{"compound": "PdCu7P8N16(101)", "space_group": "I-4", "method": "r²SCAN", "remark": "may be polar", "surface energy γ [J/m^2]": 1.52}